First-principles data

Calculations on the In-Nb pair (In_Sn–Nb_Sn) in rutile SnO2 (charge +1, spin 1/2, about Cs symmetry, nucleus: Sn with 6 O at 2.06 to 2.08 Å, 3.7 Å from the atom with the most spin) with r²SCAN on HSE06 geometries (remark: the isotropic part lacks core polarization) yield an isotropic ¹¹⁹Sn hyperfine coupling a of 24.6 MHz and an axial ¹¹⁹Sn hyperfine coupling b (A∥ = a + 2b) of -0.39 MHz.